compound	case	method	remark	dNN(Cu–O) at q = +1 [Å]	displacement of Cu from the lattice site in charge state +1 [Å]
rutile (titanium dioxide)	Cu_Ti defect	DFT-r2SCAN	this charge state isn't settled	1.90	0.18